DFT results

A (100) film of Ta3V2C5 (about 9 Å thick ({211} on the underlying cubic axes)) was studied in HSE06 hybrid DFT, where its density of electronic states g(E) within roughly 0.2 eV on either side of the Fermi level equals 0.219 states/eV per atom.
the WPd₂Ag (110) surface (P4/mmm) (7.9 Å film) was studied in r2SCAN+D3(BJ)-ATM, where its density of electronic states g(E) within roughly 0.2 eV on either side of the Fermi level equals 0.540 states/eV per atom.
Within r2SCAN meta-GGA, Ga₃BP₄ (Pmm2) is found to have a heat of formation of -0.38 eV per atom.
Within DFT (PBEsol), Hf_Cu⁰ in Hf₄CuZn₃ (P4/mmm) (32-atom cell) is found to have a density of electronic states g(E) within roughly 0.4 eV on either side of the Fermi level of 0.752 states/eV per atom.
Within DFT (PBEsol), Pd₅Zn (C2/m) is found to have an atomic volume of 14.3 Å3/atom.
Within PBEsol+DMFT, a (10-10) film of V2W (about 11 Å thick ({211} on the underlying cubic axes)) is found to have a largest persistent d-electron local moment in the paramagnet of 0.716 μB, a largest instantaneous d-shell moment m_inst of 2.066 μB and a quasiparticle mass enhancement factor m*/mb of 1.396.
Within BEEF-vdW, the Ti₅RhCo₄ (101) surface (P4/mmm) (11.5 Å film) (remark: doubtful: it includes the strain energy of another functional's geometry) is found to have a surface energy γ of 2.45 J/m².
BaO₄ (C2/c) was studied in SevenNet-0 (machine-learned potential) (remark: doubtful: it relaxed to a cell whose proportions differ from the given one's by over 8%), where its heat of formation equals -1.16 eV per atom.
the Fe₃PtNi₂ (100) surface (Pmma) (3.6 Å film) was studied in BEEF-vdW, where its work function Φ equals 4.89 eV.
Within MACE-MPA-0 (machine-learned potential), Ir_Rh⁰ in MgIrRhAl (F4̄3m) (32-atom cell, from the pure elements) is found to have a formation energy E_f of 0.31 eV.
Within MACE-MPA-0 (machine-learned potential), Hf₄Ni₂AsP (P1̄) is found to have an atomic volume of 16.6 Å3/atom.
Te_Se in a sheet of Hf₂S₃Se (1 in 6) was studied in HSE06 hybrid DFT, where its calculated largest Eg near the Fermi energy equals 1.535 eV and its calculated E_gap (HOMO-LUMO) equals 1.535 eV.